{"compound": "Pt on BO2-ended BaZrO3 at −0.5% strain, with Ca and Ti in its skin, Ru first", "method": "PBEsol slabs in finite fields", "capacitor EOT [Å]": 1.08}